rhombohedral ZrSiC₂ [R3m] by PET-OMat-S (machine-learned potential) → Voigt–Reuss–Hill shear modulus 54.36 GPa, VRH-averaged elastic modulus E 145.8 GPa, C11 263.0 GPa, C12 81.47 GPa, C13 90.27 GPa, C33 335.4 GPa
TaSi3C2Ge2 [Cm] by GFN1-xTB (tight binding) → mean density of states in a window of roughly ±0.2 eV centred on E_F 0.224 states/eV per atom
CrB-type strontium monosilicide, under biaxial strain of +1.2% in the (100) plane by LDA → calculated bandgap energy 0.00 eV
Sn4S5Te2Se, sheet by r2SCAN → mean density of states in a window of roughly ±0.2 eV centred on E_F 0.113 states/eV per atom
AlBP₂, atomically thin sheet by RPBE+D3 → in-plane ⟨Y_2D⟩ 82.13 N/m
hexagonal SiGe [P6₃/mmc] by PBEsol (remark: doubtful: it includes the strain energy of another functional's geometry) → ΔE relative to P21 264.5 meV/atom
orthorhombic MnCoNi₂ [Pmmm], -3.6% [100] uniaxial strain by MEAM (force field) → average volume per atom 11.2 A^3/atom
LaB6 [Pm-3m] by r2SCAN → lattice constant a 4.152 Å, calculated density 4.727 g/cm^3, mean nearest-neighbor separation 1.859 Å [measured: a = 4.157 Å (296 K), density = 4.76 g/cm³ (cubic, 298 K)]